Calculated properties

Task: estimate the DFT (r2SCAN) result for an O atom (bonded to 1 In, 1 Ga and 1 Zn; 2.58 Å from the defect) at an O vacancy holding one H (charge -1; as H on metal; the missing O was bonded to 1 In, 2 Ga and 1 Zn; nearest metals Zn at 1.6 Å, Ga at 2.0 Å, Ga at 2.1 Å, In at 2.5 Å and Ga at 2.9 Å) in amorphous phase of In-Ga-Zn-O with 2:3:1 cation stoichiometry (remark: such values missed their lab check; a learned potential made the glass; it may ionize in a larger cell; metals trap two of the electrons, and in HSE06 such forms are almost never as stable as charge +1).
Answer: nuclear quadrupole coupling constant C_Q of ¹⁷O 5.68 MHz and EFG asymmetry parameter η 0.69

Q: What does r2SCAN on HSE06 geometries give for a Pt_Ga center in wurtzite gallium nitride (charge +1, spin 1, about Cs symmetry, nucleus: Pt with 4 N at 1.99 to 2.11 Å, part of the defect and with the most spin) (remark: the ground state is unsure)?
A: The spin density integrated over the atom's Voronoi cell is 0.888 electrons.

Q: What does ωB97M-V/C-PCM//B3LYP-D4 give for the reaction of S(O)2(OH)(OOH) with GeH(OH)2(SiH3) in water to give H2SO4 and GeH(OH)2(OSiH3) (non-ionized species at 1 mol·L⁻¹ in pure water, solvent not modeled explicitly) (remark: checked against only a few measurements)?
A: The reaction free energy at 25 °C is -475.2 kJ/mol.

Q: What does HSE06 on r2SCAN geometries give for an In atom (bonded to 6 O; 3.94 Å from the defect) at an O vacancy (charge 0; the missing O was bonded to 3 In; nearest metals In at 1.8 Å, In at 2.0 Å, In at 2.6 Å, In at 3.5 Å and In at 3.8 Å) in amorphous form of In2O3 (remark: such values missed their lab check, which had only other elements; a learned potential made the glass; the structure isn't a minimum in HSE06)?
A: The ¹¹⁵In quadrupole coupling C_Q (eQV_zz/h) is 177 MHz.